First-principles data

crystal & system & method & remark & result \\
\hline
amorphous Si3N4 with 4.3 NH2 and 4.3 NH per nm² & etch step (*N)3Si(NH2) + HF(g) + HF(g) → (*N)3SiF + HF(g) + NH3(g) (HF replacing NH2, with a second HF as the proton's relay), at a site where one Si atom starts bonded to N at 1.73, N at 1.73, N at 1.79, N at 1.79 Å, 1.16 nm² cell & transition-state theory on RPBE//r²SCAN+rVV10 & r2SCAN+rVV10 missed its lab check on barriers; a higher saddle may lie on the way; its edge-sharing tetrahedra may be unusually reactive; one patch of a glass that a learned potential made; one site of one small amorphous model; the saddle covers only a later part of the step; the surface is metastable, as it has a lower form & log10 of the first-order rate constant in s⁻¹ for reaction of the adsorbed reactant at 25 °C -2.2; log10 of the first-order rate constant in s⁻¹ for reaction of the adsorbed reactant at 250 °C 4.1; log10 of the first-order rate constant in s⁻¹ for reaction of the adsorbed reactant at 600 °C 7.3 \\
H-terminated Si(001)-(2×1) except at the reaction site & reaction P(SiH3)3(g) → P(SiH3)2* + SiH3* (dissociative adsorption) at neighbouring atoms of two dimers in one row (bare Si and bare Si), 2.36 nm² cell & transition-state theory on HSE06-D3(BJ)//r²SCAN+rVV10 & r2SCAN+rVV10 missed its lab check on barriers; a lower path may exist & log₁₀ of the first-order rate constant for reaction from the adsorbed state, in s⁻¹, at 400 °C 11.9; log₁₀ of the first-order rate constant for reaction from the adsorbed state, in s⁻¹, at 600 °C 12.1; log₁₀ of the first-order rate constant for reaction from the adsorbed state, in s⁻¹, at 800 °C 12.2; log₁₀ of the first-order rate constant for reaction from the adsorbed state, in s⁻¹, at 1000 °C 12.2 \\
H-terminated Ge(001)-(2×1) except at the reaction site & reaction SiH2CH3* + H* → SiH2* + CH4(g) (elimination from an adsorbed fragment; the group's CH3 leaves with the other site's H) at neighbouring atoms of two dimers in one row (Ge-SiH2CH3 and Ge-H), 2.56 nm² cell & transition-state theory on HSE06-D3(BJ)//r²SCAN+rVV10 & not checked against measurements; a lower path may exist; a spin crossing wasn't calculated; a state with two lone dangling bonds may have a lower, spin-polarized form & lg(k/s⁻¹) at 300 °C -8.8; lg(k/s⁻¹) at 400 °C -5.6; lg(k/s⁻¹) at 500 °C -3.3 \\
otherwise unpassivated GaSb(110) surface & reaction Cl* + H* → HCl(g) (recombinative desorption) at two top atoms that face each other across a trough (Ga-Cl and Sb-H), 1.58 nm² cell & transition-state theory on rev-vdW-DF2//r²SCAN+rVV10 & r2SCAN+rVV10 missed its lab check on barriers; the products lie above the transition state & lg(k/s⁻¹) at 400 °C 9.8; lg(k/s⁻¹) at 550 °C 10.3; lg(k/s⁻¹) at 700 °C 10.7 \\
α-cristobalite SiO2(101) with 4.9 single silanols per nm² & reaction Ga-O-H* + LaCp3 → Ga-O-La(C5H5)2* + CpH (next cycle's ligand exchange; following O-H* + GaMe3 → O-GaMe2* + CH4 and then O-GaMe2* + H2O → O-GaMe(OH)* + CH4 and then O-GaMe(OH)* + H2O → O-Ga(OH)2* + CH4; the grafted Ga is bonded to one O and one OH of the surface), 1.63 nm² cell & transition-state theory on rev-vdW-DF2//r²SCAN+rVV10 & r2SCAN+rVV10 missed its lab check on barriers; the products lie above the transition state; the reference surface relaxed to a lower form; the starting fragment isn't quite the equation's & log10 of the first-order rate constant in s⁻¹ for barrier crossing from the adsorbed state at 100 °C 8.6; log10 of the first-order rate constant in s⁻¹ for barrier crossing from the adsorbed state at 200 °C 9.5; log10 of the first-order rate constant in s⁻¹ for barrier crossing from the adsorbed state at 300 °C 10.0; log10 of the first-order rate constant in s⁻¹ for barrier crossing from the adsorbed state at 400 °C 10.4 \\
anatase TiO₂(101), bare & reaction SiH3(NiPr2) → SiH3* + NiPr2* (dissociative adsorption), 1.16 nm² cell & transition-state theory on r²SCAN+rVV10 & this method missed its lab check on barriers & log10 of the first-order rate constant in s⁻¹ for barrier crossing from the adsorbed state at 100 °C 4.6; log10 of the first-order rate constant in s⁻¹ for barrier crossing from the adsorbed state at 200 °C 6.3; log10 of the first-order rate constant in s⁻¹ for barrier crossing from the adsorbed state at 300 °C 7.4; log10 of the first-order rate constant in s⁻¹ for barrier crossing from the adsorbed state at 400 °C 8.1 \\